Cs₃Ag(PO₄)₂ [C2/m]; r²SCAN + SOC; valence-band spin splitting Δv 0.00 meV; spin-splitting parameter α of the valence band 0.00 eV Å; energy separation of the spin-split conduction bands 0.00 meV; k-linear conduction-band spin-splitting coefficient 0.00 eV Å
Zr₈CuAl₂ [P4/mmm]; r2SCAN meta-GGA; heat of formation -0.17 eV/atom
PN₄H₈At [P4/nbm]; r²SCAN + SOC; electronic band gap at the r2SCAN+SOC level 3.34 eV
TiNbGe₂As₂ [P4mm]; r2SCAN meta-GGA; elastic stiffness C11 252 GPa; elastic stiffness C12 86.3 GPa; elastic stiffness C13 60.2 GPa; elastic stiffness C33 299 GPa; elastic stiffness C44 62.2 GPa; elastic stiffness C66 128 GPa
Ba₄Mg₃In₂ [C2/m]; r2SCAN meta-GGA; rigidity modulus 10.0 GPa; Young's modulus of elasticity 25.1 GPa; ν 0.26; calculated density 4.02 g cm⁻³; hydrostatic bulk modulus 16.3 GPa; Ranganathan–Ostoja-Starzewski anisotropy index 1.1
CaLa₂Ga₃ [P4/mmm]; r2SCAN meta-GGA; real relative permittivity (n² − k²) at 633 nm -7.6; imaginary part of the dielectric function at 633 nm 31
InSnF₃ [Cm]; r²SCAN + SOC; valence-band spin splitting Δv 0.00 meV; spin-splitting parameter α of the valence band 0.09 eV Å; energy separation of the spin-split conduction bands 68 meV
LuRuB4 [Pbam]; r2SCAN meta-GGA; Drude plasma energy ħΩ_p 2.90 eV; square root of the mean-square Fermi velocity 4.88 ×10⁵ m/s; ρλ 30.3 ×10⁻¹⁶ Ω m²; smallest principal plasma frequency 2.72 eV; largest intraband plasma frequency 3.03 eV; resistivity–mean free path product along the best axis 27.1 ×10⁻¹⁶ Ω m²
Ni₁₇S₁₈ [R-3m]; r2SCAN meta-GGA; g(EF) 0.35 per eV per atom
NaMoF₆ [C2/m]; r²SCAN+U; hole effective mass along the a axis 28 m_e
YScGeO₅ [C2/c]; r2SCAN meta-GGA; electron DOS effective mass 0.48 m_e; conduction-band effective DOS at 300 K 8.5e+18 cm⁻³; splitting between the lowest and second-lowest conduction bands 0.51 eV; effective mass of a hole (m*h) 1.8 m_e; mdh* 2.1 m_e; 300 K effective density of valence-band states NV 7.6e+19 cm⁻³
WBe₁₂ [I4/mmm]; r2SCAN meta-GGA; electron count per formula unit in the interstitial region 12.09
IrZn₄ [I4/m]; r2SCAN meta-GGA; ρλ along the worst axis 13.6 ×10⁻¹⁶ Ω m²
La₃AgAu [Cmcm]; r2SCAN meta-GGA; rigidity modulus 20.1 GPa; Young's modulus of elasticity 52.5 GPa; ν 0.31; calculated density 8.07 g cm⁻³; hydrostatic bulk modulus 44.7 GPa; Ranganathan–Ostoja-Starzewski anisotropy index 0.11
Sr₅Ag₂F₁₂ [C2/m]; r2SCAN meta-GGA; per-atom electron population of the occupied Ag(4d) states 9.9; occupied Ag 4d band centre relative to the VBM -1.02 eV; per-atom electron population of the occupied F(2p) states 5.8; occupied F 2p band centre relative to the VBM -3.43 eV
Ba₃AsAt₂ [C2/m]; r²SCAN+rVV10; Ba 5d partial density of states at the Fermi level per eV per Ba atom 0.81; As 4s partial density of states at the Fermi level per eV per As atom 0.013; As 4p partial density of states at the Fermi level per eV per As atom 0.057; At 6p partial density of states at the Fermi level per eV per At atom 0.034
FeIr₅ [Cm]; r2SCAN meta-GGA; elastic stiffness C11 556 GPa; elastic stiffness C12 198 GPa; elastic stiffness C13 257 GPa; elastic stiffness C22 592 GPa; elastic stiffness C23 204 GPa; elastic stiffness C33 497 GPa
Pd₃Tl₂S₂ [R-3m]; r2SCAN meta-GGA; interband imaginary permittivity ε″ at 3 eV 7.2; interband imaginary permittivity ε″ at 5 eV 5.2
C₁₄H₁₂BrNO [P-1]; r²SCAN+rVV10; electron DOS effective mass 6.1 m_e; conduction-band effective DOS at 300 K 3.8e+20 cm⁻³; splitting between the lowest and second-lowest conduction bands 0.00 eV; effective mass of a hole (m*h) 20 m_e; mdh* 12 m_e; 300 K effective density of valence-band states NV 1.1e+21 cm⁻³
Sr2CuTeO6 [I4/m]; r2SCAN meta-GGA; bulk modulus B0 133 GPa
HoRhIn [P-62m]; r2SCAN meta-GGA; volume-specific absorption cross-section σ_abs/V of a small sphere in H₂O (400–700 nm) 17 μm²/μm³; volume-specific absorption cross-section σ_abs/V of a small sphere in H₂O (700–1350 nm) 6.2 μm²/μm³
CuInZrS₃ [Cmcm]; r²SCAN shifted to the HSE06 gap; index of refraction along a at a wavelength of 589 nm 3.78; index of refraction for b-polarized light (589 nm) 3.28; refractive index along the c axis at 589 nm 3.93
Zr₆C₅ [P3₁12]; r2SCAN meta-GGA; g(EF) 0.25 per eV per atom
TiPd15Sn4 [P4/mmm]; r2SCAN meta-GGA; volume-specific absorption cross-section σ_abs/V of a small sphere in H₂O (400–700 nm) 12 μm²/μm³; volume-specific absorption cross-section σ_abs/V of a small sphere in H₂O (700–1350 nm) 2.7 μm²/μm³
CaRu2O6 [Pnma]; r2SCAN meta-GGA; Pugh ratio (K/G) 1.76; compressional wave velocity 7.02 km s⁻¹; transverse speed of sound 3.99 km s⁻¹; mean sound speed 4.43 km s⁻¹; Debye characteristic temperature 583 K; theoretical minimum κL 1.6 W m⁻¹ K⁻¹
Mg₄Mn₉O₁₃ [R3m]; r²SCAN+U; per-atom electron population of the occupied Mn(3d) states 5.2; occupied Mn 3d band centre relative to the VBM -2.56 eV; per-atom electron population of the occupied O(2p) states 5.3; occupied O 2p band centre relative to the VBM -3.69 eV
NaHgF3 [P213]; r2SCAN meta-GGA; energy separation between the two highest valence bands 0.00 eV
Mg2Ru2Ge [P4/mbm]; r2SCAN meta-GGA; real relative permittivity (n² − k²) at 633 nm 8.1; imaginary part of the dielectric function at 633 nm 16
Li₂UAt₆ [P-31m]; r²SCAN+rVV10; per-atom electron population of the occupied U(6d) states 2.3; occupied U 6d band centre relative to the VBM -3.03 eV; per-atom electron population of the occupied U(5f) states 2.9; occupied U 5f band centre relative to the VBM -0.55 eV; per-atom electron population of the occupied At(6p) states 5.3; occupied At 6p band centre relative to the VBM -1.78 eV
PrMn₆Sn₆ [Immm]; r2SCAN meta-GGA (remark: 4f levels left out); density of states at the Fermi level with spin-orbit coupling 0.61 per eV per atom
La2AgAu4Zn3 [P-4m2]; r2SCAN meta-GGA; per-atom electron population of the occupied Au(5d) states 9.7; centroid of the occupied Au 5d PDOS (EF = 0) -4.89 eV; per-atom electron population of the occupied Zn(3d) states 10; centroid of the occupied Zn 3d PDOS (EF = 0) -7.51 eV
MgNiZn [Imma]; r2SCAN meta-GGA; Ni quadrupolar coupling constant CQ (absolute value) 19.6 MHz; highest-frequency Ni NQR line 9.79 MHz; zz component of the Zn electric-field-gradient tensor in its principal axis system -7.97 ×10²¹ V/m²; quadrupole asymmetry parameter for zinc 0.61; Zn quadrupolar coupling constant CQ (absolute value) 23.5 MHz; highest-frequency Zn NQR line 6.64 MHz